Computed values

rev-vdW-DF2 gives the reaction N2H4* + Cl* → NH2NH* + HCl* on Mo(110) precovered with 5.3 Cl per nm² (1.12 nm² cell) (remark: not checked against measurements; the layer rearranges into a higher form than its reference, and a lower one may exist; an adsorbed state may be short-lived) a surface reaction energy ΔE, each adsorbate in its own cell of 0.99 eV.

HSE06 gives In on Ga's site next to Mn on Ga's site in wurtzite GaN in P63mc (charge +2, spin 1, about C1 symmetry, nucleus: Ga with 4 N at 1.92 to 2.04 Å, 3.24 Å from the atom with the most spin, mean of 2 alike) (remark: the isotropic part lacks core polarization) a ⁶⁹Ga principal hyperfine coupling constant (smallest in magnitude) of 24.2 MHz, an intermediate-magnitude principal value of the ⁶⁹Ga hyperfine tensor of 24.4 MHz and a ⁶⁹Ga A-tensor eigenvalue of largest magnitude of 29.8 MHz.

HSE06 predicts that Cd_Si in zinc-blende Si0.5Ge0.5 (an ordered alloy, charge -1, spin 1/2, about Cs symmetry, nucleus: Ge with 3 Si at 2.37 to 2.38 Å and 1 Cd at 2.63 Å, with the most spin) (remark: sensitive to the k-mesh; the isotropic part lacks core polarization) has an isotropic ⁷³Ge hyperfine constant of -35.6 MHz and a ⁷³Ge axial hyperfine parameter b (defined by A∥ = a + 2b) of -17.2 MHz.

r²SCAN+rVV10 predicts that a shorted metal-ferroelectric-metal structure of Pca2_1 ZrO2(001) with W(110) as top and bottom electrodes (8 cation planes thick, bcc W strained to fit the film, abrupt single-domain model, polarization counted from cubic fluorite, with 1 O added for each outermost cation at its top interface, polarized away from the top interface, at the interface that the polarization points away from) (remark: not checked against measurements) has a distance between the film's outermost cation plane and the first electrode plane of 3.08 angstrom, a rumpling of the electrode's first atomic plane of 0.29 angstrom, a QTAIM charge per unit area on the closer half of the electrode of 9.78 e/nm², an average Bader charge per O atom in the film's outermost O layer of -1.19 e and a furthest extent of the film's oxygen beyond its last cation layer towards the electrode of 1.86 angstrom.